DFT results

Calculations on CsNaO2 (No. 15) with GGA-PBEsol yield a formation energy from the elements of -1.05 eV atom⁻¹.
Calculations on Hf2Se3 (No. 148) with PET-MAD-S 1.6 (machine-learned potential) yield a compression modulus of 75 GPa.
Calculations on W2CoAg (No. 25) (at 4 GPa) with r²SCAN yield a lattice parameter a of 2.687 Å, a unit-cell parameter b of 4.390 Å, a c-axis lattice parameter of 4.869 Å, a mass density of 15.45 g/cc, an avg. NN distance rNN of 2.672 Å and a minimum distance from Ag to its nearest neighbors of 2.666 Å.
With r²SCAN, we obtain for Sn3Bi2Se6 (No. 162) a mass density of 6.351 g/cc, an avg. NN distance rNN of 2.982 Å, a lattice parameter a of 7.149 Å, a c-axis lattice parameter of 7.371 Å and an average nearest-neighbor distance at the 6-coordinate Bi site of 2.967 Å. In experiments on Sn3Bi2Se6 (cubic, Fm-3m), the density is 6.5578 g/cm³ (calculated from X-ray cell).